First-principles data

r2SCAN+rVV10 run on Q³ α-cristobalite SiO2(101) surface (4.9 SiOH nm⁻²), band of the bend of OH bonded to Si (mixed with the Si-O stretch of OH bonded to Si; motion of the slab's own bonds; the lower in wavenumber of 2 such; one mode per cell) at the reacting site before the step In-O-H* + HfCl4 → In-O-HfCl3* + HCl (earlier: InMe3 binds at O-H and loses Me as CH4, then H2O replaces the grafted group's Me with OH, releasing CH4 (twice)), cell area 1.6 nm² (remark: such values missed their lab check in r2SCAN+rVV10) finished: harmonic wavenumber = 871 cm-1